Computed values

crystal & space group & system & theory & computed E$_{gap}$ [eV] \\
\hline
Nb4W5 & P-3m1 & - & LDA (VWN) & 0.00 \\
Ba1 Ga3 H3 Ra2 Si3 & R3, no. 146 & in the BaRa$_{2}$Al$_{3}$Si$_{3}$H$_{3}$ lattice & HSE & 1.12 \\
Al1 P1 Se1 & P2$_{1}$/m, no. 11 & - & MS2 & 1.21 \\
C2 Hf3 Sc1 Te2 & P$\bar{3}$m1, no. 164 & P$\bar{3}$m1 ordered phase, 0% dissimilar pairs & HSE & 0.00 \\
Ag1 Al1 Cd2 Se4 & Cm, no. 8 & - & HSEsol & 1.11 \\
P4 S1 Sc5 & I4/mmm, no. 139 & at a pressure of 6 GPa & HISS & 0.00 \\
Sc6CuTeSe & P-6 & - & HSE & 0.00 \\
C4 Pb7 Si1 & P3m1, no. 156 & - & GGA-PBEsol & 0.00 \\